| Crystal | Space group | Method | Volume [Å³ per atom] |
|---|---|---|---|
| tetragonal Ir3Co | I4/mmm | r2SCAN meta-GGA | 13.6 |